r2SCAN meta-GGA predicts that tetragonal MgO6Sr2W (I4/m, no. 87) ((001) in-plane biaxial strain of -3%) (remark: doubtful) has a directionally averaged hole effective mass (harmonic mean) of 8.135 m0.